Calculated properties

pristine Cu(111), reaction Ru(EtCp)2 → Ru(EtCp)* + EtCp* (Ru(EtCp)2 = bis(ethylcyclopentadienyl)ruthenium), supercell area 0.88 nm², p_gas = 10 Pa by transition-state theory on optB88-vdW//r2SCAN+rVV10 (remark: r2SCAN+rVV10 missed its lab check on sticking probabilities; from a constrained structure, not a true saddle; with estimated vibrations) → log10 of the rate constant of the reaction from the adsorbed state in s⁻¹ (250 °C) 4.6
ZrClBr⁻ formation by electron attachment to gas-phase ZrCl2Br with loss of a neutral chlorine atom by ωB97M-V//ωB97X-D3(BJ) (remark: not checked against measurements; a ground state's spin is unsure) → thermochemical threshold energy at 0 K 3.66 eV
hydroxylated wurtzite ZnO(0001), with 5.6 bridging OH per nm², after replacing 1.8 OH per nm² by Br, reaction OH(surface) + HBr(g) → Br(surface) + H2O(g), 1.08 nm² cell by r2SCAN+rVV10 (remark: not checked against measurements; a rebuilt layer, which a real surface needn't reach; the polar slab has an unscreened field) → mean reaction energy (from zero up to this coverage) -1.38 eV, mean reaction energy (from 0.9 per nm² up to this coverage) -1.32 eV
GaN:S (P6₃mc) with [S] = 9.2×10²⁰ cm⁻³ (2.08% of N sites), periodic impurity array (q = 0), undoped r2SCAN latt. params., site sym. 3m by DFT-r2SCAN (remark: not checked against measurements) → mean nearest-neighbor distance of S 2.255 Å, shortest nearest-neighbor distance of S 2.251 Å, longest nearest-neighbor distance of S 2.267 Å, displacement of S from the lattice site 0.02 Å, mean nearest-neighbor distance of the replaced atom in the undoped host 1.948 Å
glassy Nb2O5, reaction Nb-O + H2O → Nb-OH + H-O of one molecule with one Nb-O bond, transition state for attack on a representative 2.05 Å Nb–O bond, attacked Nb coordinated by 7 O, leaving O by 2 Nb at 110° to that bond by r2SCAN+rVV10 (remark: a learned potential made the glass; other bonds change too; the attacked bond doesn't fully break) → imaginary wavenumber with the rest of the glass held still 985 cm-1, distance from the attacked Nb to the leaving O 2.09 Å, distance from the attacked Nb to the molecule's O 2.41 Å, distance from the molecule's O to the transferred H 1.23 Å, distance from the leaving O to the transferred H 1.22 Å
*CHCHC → *CCHC + *H over Rh(111) by rev-vdW-DF2 (remark: this method missed its lab check) → activation barrier from the adsorbed reactant 0.75 eV
F_O in low-density a-InGaZnO4 (5.24 g/cm³), +1 charge state, F as fluoride coordinated to Ga (1.83 Å) and Zn (2.02 Å) by DFT-r2SCAN (remark: a learned potential made the glass) → highest harmonic wavenumber of the defect's atoms, with the host held 509 cm-1, Bader charge of that F -0.77 e
OH-terminated amorphous Al2O3 (7.2 OH nm⁻²), reaction [C2H3O2]* + Hf(NMe2)4 → NMe2* + [C2H3O2]Hf(NMe2)3* (Hf(NMe2)4 = tetrakis(dimethylamido)hafnium) at a full inhibitor layer of acetic acid (bound by AcOH + OH* → C2H3O2* + H2O; 5.4 per nm²), less one molecule per cell,, supercell area 1.11 nm², p_gas = 10 Pa by transition-state theory on ωB97M-V//r2SCAN+rVV10 (remark: not checked against measurements; in the adsorbed product the ligand only bridges to the surface; one patch of a glass that a learned potential made; the product can fall back, so it assumes a further step that takes 1 s; the reference layer relaxed to a lower form; the slab has a lower form; with estimated vibrations) → log10 of the net rate per site in s⁻¹, ignoring competing reactions (150 °C) -12.7, log10 of the net rate per site in s⁻¹, ignoring competing reactions (250 °C) -11.5, log10 of the net rate per site in s⁻¹, ignoring competing reactions (350 °C) -11.9
PF2 adspecies on the Si termination of NiSi2(111) by rev-vdW-DF2 → shortest bond from adsorbate P to surface Si 2.34 Å, F-P bond length within the adsorbate 1.62 Å
a-InGaZnO (In:Ga:Zn = 3:1:1), In atom (neighbours O at 2.14, 2.18, 2.24, 2.27 and 2.36 Å; H at 1.80 Å; nearest metal Ga at 3.04 Å; 1.8 Å from the defect) at an O vacancy holding one H (charge -1; as H on metal; the missing O was bonded to 3 In; nearest metals In at 1.8 Å, In at 1.9 Å, In at 2.1 Å, Ga at 3.5 Å and In at 3.7 Å) by LAK ΔSCF on r2SCAN geometries (remark: not checked against measurements; a learned potential made the glass; it may ionize in a larger cell; metals trap two of the electrons, and in HSE06 such forms are almost never as stable as charge +1; without the cell's charged background, about 0.2 eV higher per unit of positive charge) → core-level In 3d binding-energy shift (relative to its element's mean in the defect-free film) 0.01 eV
gas-phase reaction WCl4 + NH3 → WCl3(NH2) + HCl by ωB97M-V//PBE0-D3(BJ) (remark: not checked against measurements) → reaction enthalpy at 298 K 38.6 kJ/mol, Gibbs energy of reaction at 298 K and 1 bar 34 kJ/mol, Gibbs energy of reaction at 500 K and 1 bar 29 kJ/mol, Gibbs energy of reaction at 700 K and 1 bar 24 kJ/mol
hydrogenated a-SiC containing 42 atom % H (Si40C44H60 supercell), reaction Si-Si + H2 → Si-H + H-Si of one molecule with one Si-Si bond, one scissile bond of 2.4 Å chosen for a low-energy transition state, 3 C and 1 Si around the attacked Si, 3 C and 1 Si around the leaving Si at 96°, 101° and 118° to the scissile bond by r2SCAN+rVV10 (remark: this method missed its lab check on reaction energies; the glass is a bond-switching model) → reaction energy (from the free gas and the empty glass, negative if favourable) 0.33 eV